First-principles data

crystal  symmetry  system  theory  remark  result
Ni5Ta  F-43m, no. 216  -2.4% strain applied along the [111] axis  r²SCAN  without LO-TO splitting  highest zone-center phonon 472 cm-1
RbKAuSb  P21/m  -  BEEF-vdW  -  lowest optical phonon at the zone centre (negative if imaginary) 31.75 cm⁻¹
Li2MgSiTe4  I-42m, no. 121  -  optB88-vdW  without LO-TO splitting  highest zone-center phonon 377 cm-1
MoSi2-type AlAu2  I4/mmm, no. 139  +0.8% strain applied along the [110] axis  EAM (force field)  -  energy relative to the unstrained cell 0.301 meV/atom; uniaxial stress, positive in tension 0.707 GPa